Calculated properties

compound  case  functional  remark  result
near-interfacial V_O defect with one H atom added, a-HfO2 on a-InGa3Zn2O8  2.5 Å into the amorphous InGa3Zn2O8 from interface 1  r²SCAN  one site in one model; the passivant doesn't stay bonded at the defect; this method missed its lab check  O–H bond length in charge state +3 0.982 Å; harmonic O–H stretching wavenumber in charge state +3 3397 cm-1; fundamental O-H stretch frequency (anharmonic), charge state +3 3126 cm-1; harmonic O-D stretching-mode wavenumber in the +3 charge state 2473 cm-1; anharmonic O–D stretching-mode wavenumber (q = +3) 2331 cm-1
H-decorated O dangling bond at an Al–O–Al site near the interface of monolayer MoS2 capped with amorphous Al2O3  1.8 Å into the amorphous Al2O3 from interface 1  r2SCAN+rVV10  one site in one model; this method missed its lab check  O–H bond length in charge state 0 0.969 Å; harmonic O–H stretching wavenumber in charge state 0 3694 cm-1; fundamental O-H stretch frequency (anharmonic), charge state 0 3505 cm-1; harmonic O-D stretching-mode wavenumber in the 0 charge state 2690 cm-1; anharmonic O–D stretching-mode wavenumber (q = 0) 2589 cm-1
Ga-site Hf with added H close to the a-Al2O3/a-InGa3Zn2O8 interface  2.2 Å into the amorphous InGa3Zn2O8 from interface 1  r²SCAN  one site in one model; this method missed its lab check  O–H bond length in charge state +2 0.988 Å; harmonic O–H stretching wavenumber in charge state +2 3313 cm-1; fundamental O-H stretch frequency (anharmonic), charge state +2 3042 cm-1; harmonic O-D stretching-mode wavenumber in the +2 charge state 2412 cm-1; anharmonic O–D stretching-mode wavenumber (q = +2) 2269 cm-1
an O vacancy with added H near the interface of amorphous HfO2 on amorphous InGaZnO4  1.1 Å into the amorphous HfO2 from interface 1  r²SCAN  one site in one model; the passivant doesn't stay bonded at the defect; this method missed its lab check  O–H bond length in charge state +3 1.003 Å; harmonic O–H stretching wavenumber in charge state +3 2990 cm-1; fundamental O-H stretch frequency (anharmonic), charge state +3 2573 cm-1; harmonic O-D stretching-mode wavenumber in the +3 charge state 2177 cm-1; anharmonic O–D stretching-mode wavenumber (q = +3) 1963 cm-1
near-interfacial V_O defect with one H atom added, a-Al2O3 on a-InGaZn4O7  0.1 Å into the amorphous Al2O3 from interface 1  r²SCAN  one site in one model; the passivant doesn't stay bonded at the defect; this method missed its lab check  O–H bond length in charge state +3 1.011 Å; harmonic O–H stretching wavenumber in charge state +3 2836 cm-1; fundamental O-H stretch frequency (anharmonic), charge state +3 2364 cm-1; harmonic O-D stretching-mode wavenumber in the +3 charge state 2065 cm-1; anharmonic O–D stretching-mode wavenumber (q = +3) 1823 cm-1
Ge on Si's site with added H near the interface of amorphous SiO2 on amorphous InGaZnO4 (model 2)  2.5 Å into the amorphous SiO2 from interface 1  r²SCAN  one site in one model; this method missed its lab check  O–H bond length in charge state +1 0.989 Å; harmonic O–H stretching wavenumber in charge state +1 3292 cm-1; fundamental O-H stretch frequency (anharmonic), charge state +1 2986 cm-1; harmonic O-D stretching-mode wavenumber in the +1 charge state 2397 cm-1; anharmonic O–D stretching-mode wavenumber (q = +1) 2237 cm-1
In vacancy with 3 added H atoms near the amorphous Al2O3/amorphous In3GaZn2O8 interface  2.3 Å into the amorphous In3GaZn2O8 from interface 1  r²SCAN  one site in one model; this method missed its lab check  O–H bond length in charge state 0 0.997 Å; harmonic O–H stretching wavenumber in charge state 0 2983 cm-1; fundamental O-H stretch frequency (anharmonic), charge state 0 2511 cm-1; harmonic O-D stretching-mode wavenumber in the 0 charge state 2172 cm-1; anharmonic O–D stretching-mode wavenumber (q = 0) 1929 cm-1
O vacancy–H complex near the amorphous Al2O3/bixbyite In2O3(001) interface  1.2 Å into the amorphous Al2O3 from interface 1  r²SCAN  one site in one model; the passivant doesn't stay bonded at the defect; its depth differs with its charge; this method missed its lab check  O–H bond length in charge state +3 0.974 Å; harmonic O–H stretching wavenumber in charge state +3 3570 cm-1; fundamental O-H stretch frequency (anharmonic), charge state +3 3344 cm-1; harmonic O-D stretching-mode wavenumber in the +3 charge state 2599 cm-1; anharmonic O–D stretching-mode wavenumber (q = +3) 2479 cm-1